Simulation summary

transition-state theory on rev-vdW-DF2//r2SCAN+rVV10 gives MoF6 adsorbed on bare TiN(100) slab (1.16 nm² of surface per supercell) (remark: not checked against measurements; a structure isn't fully relaxed) an Ea(molecular desorption, 250 °C) in the Arrhenius rate law of 3.96 eV, a log10 of the rate constant for non-dissociative desorption in s⁻¹ at 150 °C of -29.0, a log10 of the rate constant for non-dissociative desorption in s⁻¹ at 250 °C of -20.0, a log10 of the rate constant for non-dissociative desorption in s⁻¹ at 350 °C of -13.9 and a log10 of the rate constant for non-dissociative desorption in s⁻¹ at 450 °C of -9.5.

transition-state theory on r2SCAN+rVV10 gives bis(cyclopentadienyl)dihydridomolybdenum adsorbed on a full inhibitor layer of (dimethylamino)trimethylsilane (bound by SiMe3(NMe2) + H* → SiC3H9* + C2H7N; 2.8 per nm²), less one molecule per cell, on a-SiO2 slab with 4.1 surface OH per nm² (1.45 nm² of surface per supercell) (remark: not checked against measurements; one patch of a glass that a learned potential made; the slab has a lower form; with estimated vibrations) an Ea(molecular desorption, 250 °C) in the Arrhenius rate law of 0.59 eV, a log10 of the attempt frequency for molecular desorption in s⁻¹ at 250 °C of 17.0, a log10 of the rate constant for non-dissociative desorption in s⁻¹ at 150 °C of 9.9, a log10 of the rate constant for non-dissociative desorption in s⁻¹ at 250 °C of 11.3 and a log10 of the rate constant for non-dissociative desorption in s⁻¹ at 350 °C of 12.2.

transition-state theory on optB88-vdW//r2SCAN+rVV10 gives tetrakis(tert-butoxo)hafnium adsorbed on a-HfO2 slab with 6.7 surface OH per nm² (2.39 nm² of surface per supercell) (remark: not checked against measurements; one patch of a glass that a learned potential made) an Ea(molecular desorption, 250 °C) in the Arrhenius rate law of 2.33 eV, a log10 of the rate constant for non-dissociative desorption in s⁻¹ at 150 °C of -2.4, a log10 of the rate constant for non-dissociative desorption in s⁻¹ at 250 °C of 3.0, a log10 of the rate constant for non-dissociative desorption in s⁻¹ at 350 °C of 6.5 and a log10 of the rate constant for non-dissociative desorption in s⁻¹ at 450 °C of 9.1.

transition-state theory on r2SCAN+rVV10 predicts that HCOOH adsorbed on clean W(110) (1.13 nm² of surface per supercell) has an Ea(molecular desorption, 250 °C) in the Arrhenius rate law of 2.05 eV, a log10 of the attempt frequency for molecular desorption in s⁻¹ at 250 °C of 18.3, a log10 of the rate constant for non-dissociative desorption in s⁻¹ at 150 °C of -6.1, a log10 of the rate constant for non-dissociative desorption in s⁻¹ at 250 °C of -1.4, a log10 of the rate constant for non-dissociative desorption in s⁻¹ at 350 °C of 1.7 and a log10 of the rate constant for non-dissociative desorption in s⁻¹ at 450 °C of 4.0.

transition-state theory on optB88-vdW//r2SCAN+rVV10 predicts that H2 adsorbed on clean Co(0001) (0.84 nm² of surface per supercell) (remark: not checked against measurements) has an Ea(molecular desorption, 250 °C) in the Arrhenius rate law of 0.15 eV, a log10 of the rate constant for non-dissociative desorption in s⁻¹ at 150 °C of 12.4, a log10 of the rate constant for non-dissociative desorption in s⁻¹ at 250 °C of 12.7, a log10 of the rate constant for non-dissociative desorption in s⁻¹ at 350 °C of 12.9 and a log10 of the rate constant for non-dissociative desorption in s⁻¹ at 450 °C of 13.1.

transition-state theory on r2SCAN+rVV10 predicts that C6H6 adsorbed on a-Si3N4 with an areal density of 4.3 per nm² for NH2 and 4.3 per nm² for NH (1.16 nm² of surface per supercell) (remark: not checked against measurements; one patch of a glass that a learned potential made; the slab has a lower form) has an Ea(molecular desorption, 250 °C) in the Arrhenius rate law of 0.42 eV, a log10 of the attempt frequency for molecular desorption in s⁻¹ at 250 °C of 15.0, a log10 of the rate constant for non-dissociative desorption in s⁻¹ at 150 °C of 10.0, a log10 of the rate constant for non-dissociative desorption in s⁻¹ at 250 °C of 10.9, a log10 of the rate constant for non-dissociative desorption in s⁻¹ at 350 °C of 11.6 and a log10 of the rate constant for non-dissociative desorption in s⁻¹ at 450 °C of 12.0.

transition-state theory on rev-vdW-DF2//r2SCAN+rVV10 gives bis(ethylcyclopentadienyl)ruthenium adsorbed on a full inhibitor layer of (dimethylamino)trimethylsilane (bound by SiMe3(NMe2) + H* → SiC3H9* + C2H7N; 2.7 per nm²), less one molecule per cell, on a-Al2O3 slab with 7.2 surface OH per nm² (1.11 nm² of surface per supercell) (remark: not checked against measurements; one patch of a glass that a learned potential made; the slab has a lower form; with estimated vibrations) an Ea(molecular desorption, 250 °C) in the Arrhenius rate law of 0.72 eV, a log10 of the rate constant for non-dissociative desorption in s⁻¹ at 150 °C of 9.6, a log10 of the rate constant for non-dissociative desorption in s⁻¹ at 250 °C of 11.3 and a log10 of the rate constant for non-dissociative desorption in s⁻¹ at 350 °C of 12.4.

transition-state theory on r2SCAN+rVV10 predicts that HfI4 adsorbed on clean Cu(111) (0.88 nm² of surface per supercell) has an Ea(molecular desorption, 250 °C) in the Arrhenius rate law of 2.72 eV, a log10 of the attempt frequency for molecular desorption in s⁻¹ at 250 °C of 17.4, a log10 of the rate constant for non-dissociative desorption in s⁻¹ at 150 °C of -15.0, a log10 of the rate constant for non-dissociative desorption in s⁻¹ at 250 °C of -8.8, a log10 of the rate constant for non-dissociative desorption in s⁻¹ at 350 °C of -4.6 and a log10 of the rate constant for non-dissociative desorption in s⁻¹ at 450 °C of -1.6.

transition-state theory on rev-vdW-DF2//r2SCAN+rVV10 gives RuO4 adsorbed on a full inhibitor layer of ethanol (bound by EtOH → C2H5O* + ½ H2; 5.7 per nm²), less one molecule per cell, on clean Ru(0001) (1.57 nm² of surface per supercell) (remark: not checked against measurements; the adsorbed precursor is ionized, so this holds only at about one per cell; with estimated vibrations) an Ea(molecular desorption, 250 °C) in the Arrhenius rate law of 0.83 eV, a log10 of the rate constant for non-dissociative desorption in s⁻¹ at 150 °C of 5.5, a log10 of the rate constant for non-dissociative desorption in s⁻¹ at 250 °C of 7.4 and a log10 of the rate constant for non-dissociative desorption in s⁻¹ at 350 °C of 8.7.

transition-state theory on r2SCAN+rVV10 predicts that 1-hexene adsorbed on clean Mo(110) (1.12 nm² of surface per supercell) has an Ea(molecular desorption, 250 °C) in the Arrhenius rate law of 2.36 eV, a log10 of the attempt frequency for molecular desorption in s⁻¹ at 250 °C of 19.1, a log10 of the rate constant for non-dissociative desorption in s⁻¹ at 150 °C of -9.0, a log10 of the rate constant for non-dissociative desorption in s⁻¹ at 250 °C of -3.6, a log10 of the rate constant for non-dissociative desorption in s⁻¹ at 350 °C of 0.0 and a log10 of the rate constant for non-dissociative desorption in s⁻¹ at 450 °C of 2.6.

transition-state theory on rev-vdW-DF2//r2SCAN+rVV10 gives MoO2Cl2 adsorbed on a full inhibitor layer of butanethiol (bound by BuSH + OH* → C4H9S* + H2O; 4.1 per nm²), less one molecule per cell, on native oxide of molybdenum, modeled as amorphous MoO3 with 4.1 OH per nm² (1.46 nm² of surface per supercell) (remark: not checked against measurements; one patch of a glass that a learned potential made; with estimated vibrations) an Ea(molecular desorption, 400 °C) in the Arrhenius rate law of 0.74 eV, a log10 of the rate constant for non-dissociative desorption in s⁻¹ at 250 °C of 9.9, a log10 of the rate constant for non-dissociative desorption in s⁻¹ at 400 °C of 11.5 and a log10 of the rate constant for non-dissociative desorption in s⁻¹ at 550 °C of 12.5.

transition-state theory on optB88-vdW//r2SCAN+rVV10 gives dicarbonyl(cyclopentadienyl)(ethyl)ruthenium adsorbed on a-TiO2 slab with 4.1 surface OH per nm² (1.46 nm² of surface per supercell) (remark: not checked against measurements; one patch of a glass that a learned potential made) an Ea(molecular desorption, 250 °C) in the Arrhenius rate law of 1.05 eV, a log10 of the rate constant for non-dissociative desorption in s⁻¹ at 150 °C of 5.5, a log10 of the rate constant for non-dissociative desorption in s⁻¹ at 250 °C of 7.9, a log10 of the rate constant for non-dissociative desorption in s⁻¹ at 350 °C of 9.5 and a log10 of the rate constant for non-dissociative desorption in s⁻¹ at 450 °C of 10.6.

transition-state theory on rev-vdW-DF2//r2SCAN+rVV10 gives (dimethylamino)trimethylsilane adsorbed on disordered RuO2 layer on Ru(0001), with 3.8 OH per nm² (a model of ruthenium's native oxide) (1.57 nm² of surface per supercell) (remark: not checked against measurements; includes a change of the surface's moments; includes a rearrangement of the surface; its electronic state is in doubt; one patch of a glass that a learned potential made) an Ea(molecular desorption, 250 °C) in the Arrhenius rate law of 1.15 eV, a log10 of the rate constant for non-dissociative desorption in s⁻¹ at 150 °C of 6.0, a log10 of the rate constant for non-dissociative desorption in s⁻¹ at 250 °C of 8.7, a log10 of the rate constant for non-dissociative desorption in s⁻¹ at 350 °C of 10.4 and a log10 of the rate constant for non-dissociative desorption in s⁻¹ at 450 °C of 11.7.

transition-state theory on optB88-vdW//r2SCAN+rVV10 predicts that tricarbonyl(cycloheptatriene)molybdenum adsorbed on Cu2O(100) with 5.6 bridging OH per nm² (a model of copper's native oxide) (1.43 nm² cell) (remark: not checked against measurements) has an Ea(molecular desorption, 250 °C) in the Arrhenius rate law of 0.88 eV, a log10 of the rate constant for non-dissociative desorption in s⁻¹ at 150 °C of 7.5, a log10 of the rate constant for non-dissociative desorption in s⁻¹ at 250 °C of 9.5, a log10 of the rate constant for non-dissociative desorption in s⁻¹ at 350 °C of 10.9 and a log10 of the rate constant for non-dissociative desorption in s⁻¹ at 450 °C of 11.8.